We ran r²SCAN+rVV10 on a free-standing (101) film of 8 cation layers cut from polar orthorhombic (Pca21) HfO2 (polar axis c, in-plane lattice relaxed, with areas as cut, with 1 × (OH⁻ added on the positive face and H⁺ added on the negative face) per 36 Å² cell) (remark: not checked against measurements) and found that its change from the bulk in the spacing between cation layers 1 and 2 (counted from the polarization's positive face) is -9.3 %, its change from the bulk in the spacing between cation layers 2 and 3 (counted from the polarization's positive face) is 1.3 %, its change from the bulk in the spacing between cation layers 3 and 4 (counted from the polarization's positive face) is 0.3 %, its change from the bulk in the spacing between cation layers 4 and 5 (counted from the polarization's positive face) is 1.6 %, its change from the bulk in the spacing between cation layers 5 and 6 (counted from the polarization's positive face) is -1.1 % and its change from the bulk in the spacing between cation layers 6 and 7 (counted from the polarization's positive face) is 6.5 %.

We ran r²SCAN+rVV10 on a free-standing (001) slab of polar orthorhombic (Pca21) Hf₀.₅Zr₀.₅O₂ with 2 cation layers (polar axis along c, alternating Hf and Zr planes, 1 OH⁻ adsorbed on the positive surface and 1 H⁺ on the negative surface per 26 Å² cell) (remark: not checked against measurements; it may have no barrier to the lower form; only metastable) and found that its change from the bulk in the spacing between cation layers 1 and 2 (counted from the polarization's positive face) is -5.9 %.

We ran r²SCAN+rVV10 on a free-standing (100) slab of monoclinic (P21/c) ZrO₂ with 2 cation layers (clean surface) (remark: this method missed its lab check) and found that its change from the bulk in the spacing between cation layers 1 and 2 (counted from the surface, mean of both faces) is -6.5 %.